Computed values

Within DFT (PBE), V$_{3}$Se$_{4}$ [C2/m, #12] is found to have a DOS near E$_{F}$ (about ±0.2 eV) of 0.464 states/eV per atom, a spin polarization around the Fermi energy of 19.83 % and a highest spin moment of any atom of 2.239 μ_B.
CaPd$_{2}$P$_{2}$ [I4/mmm, #139] was studied in DFT (PBEsol) (remark: without LO-TO splitting), where its highest optical phonon frequency at Γ equals 450 1/cm.
14H-silicon carbide (-0.75% biaxial strain in the (10-10) plane) was studied in DFT (PBE), where its E$_{strained}$ − E$_{unstrained}$ equals 2.032 meV/atom and its average in-plane normal stress (+ tensile, − compressive) equals -4.111 GPa.
Within revTPSS, Ni$_{2}$Si (dinickel silicide) [P6$_{3}$/mmc, #194] (on the lattice of Ni2Ge) is found to have a DOS near E$_{F}$ (about ±0.2 eV) of 0.585 states/eV per atom and a highest spin moment of any atom of 0.000 μ_B.
Within DFT (PBEsol), HfWS4 [P-4m2] is found to have a D$_{calc}$ of 7.541 g/cm^3, an average nearest-neighbor distance ⟨d$_{NN}$⟩ of 2.481 Å, a lattice parameter along the a axis of 4.209 Å, a c of 6.098 Å and an average distance from the W site to its 4 nearest neighbors of 2.435 Å.
Within SevenNet-0 (machine-learned potential), Y$_{2}$GeSiO$_{7}$ [Cm, #8] is found to have a compression modulus of 129 GPa.
Rb2S [Pnma] was studied in mBJ, where its hole effective mass (harmonic mean over directions) equals 2.485 m_e.
Within DFT (PBEsol), MnCdTe2 [R3m] (no spin) is found to have a lattice parameter along the a axis of 4.238 Å, a c of 21.21 Å, a D$_{calc}$ of 6.381 g/cm^3 and an average nearest-neighbor distance ⟨d$_{NN}$⟩ of 2.545 Å.
Within DFT-LDA, a two-dimensional structure of PbSnO$_{2}$ (+0.8% biaxial strain in its plane) is found to have an IP of 4.8 eV.
Within DFT (PBEsol), Al4As3P [P3m1] is found to have a compression modulus of 76 GPa.
Within HSE06@PBE, Si$_{2}$GeO$_{6}$ [C222, #21] (+2.4% uniaxial strain along [100], other dimensions held) is found to have a computed minimum direct band gap of 6.520 eV.
Ta5P6 [P63/mcm] was studied in PET-OMAD-S (machine-learned potential), where its compression modulus equals 106 GPa.
CaC6 [Pm-3m] (on the lattice of CaB6) was studied in DFT (r2SCAN), where its DOS near E$_{F}$ (about ±0.2 eV) equals 0.380 states/eV per atom.
Cu$_{2}$ScAlO$_{4}$ [P2/m, #10] was studied in DFT-LDA, where its E$_{f}$ equals -2.4 eV per atom.
Ba$_{2}$SrSn$_{3}$O$_{9}$ [P4/mmm, #123] (+3% biaxial strain in the (001) plane) was studied in rigid-ion Morse (force field), where its cell volume per atom equals 14 Å³/atom.
Within SCAN, In$_{3}$GaSe$_{2}$S$_{2}$ [P3m1, #156] is found to have a computed band gap E$_{g}$ of 0.7 eV.
Within HSE06@PBE, α-quartz germanium dioxide [P3$_{2}$21, #154] is found to have a computed band gap E$_{g}$ of 5.3 eV. In the lab, GeO2 (P3221) shows a band gap of 6.6 eV (hexagonal, quartz type).
Within DFT (PBEsol), CsAgO [I4/mmm, #139] (started as I-4m2) is found to have a low-frequency dielectric constant of 8.
Within DFT (PBEsol), Li$_{2}$FeSe$_{3}$ [C2/m, #12] is found to have a cell volume per atom of 17 Å³/atom.
CaBe$_{2}$As$_{2}$ [P-3m1, #164] was studied in GW (G0W0@PBEsol), where its computed band gap E$_{g}$ equals 1.4 eV.
CrMoN$_{2}$ [R-3m, #166] (on the lattice of TiMoN2) was studied in AM05, where its net spin moment equals 0.7 μB/atom.
Within DFT (r2SCAN), BaPbHf$_{2}$O$_{6}$ [Pmm2, #25] (remark: doubtful) is found to have a hole effective mass (harmonic mean over directions) of 1.608 m_e.
Within PBE+U, Mn$_{5}$SbO$_{8}$ [R-3m, #166] is found to have an E$_{f}$ of -2.0 eV per atom.
Within PET-MAD-S 1.6 (machine-learned potential), CuZnS2 [P3m1] (+3% biaxial strain in the (0001) plane, other dimensions held) (remark: without LO-TO splitting) is found to have a highest optical phonon frequency at Γ of 296 1/cm.